{"formula": "a-HfO2 (6.7 OH/nm²)", "case": "reaction O-H* + Ge2H6 → O-GeH3* + GeH4, 1.19 nm² cell, gas at 10 Pa", "xc": "transition-state theory on rev-vdW-DF2//r²SCAN+rVV10", "remark": "this method missed its lab check on sticking probabilities; a higher saddle may lie on the way; an approximate top, which may be no true saddle; one patch of a glass that a learned potential made", "lg(r_net / s⁻¹) per site, competing pathways excluded, T = 150 °C": -6.8, "lg(r_net / s⁻¹) per site, competing pathways excluded, T = 250 °C": -5.6, "lg(r_net / s⁻¹) per site, competing pathways excluded, T = 350 °C": -4.8, "lg(r_net / s⁻¹) per site, competing pathways excluded, T = 450 °C": -4.2}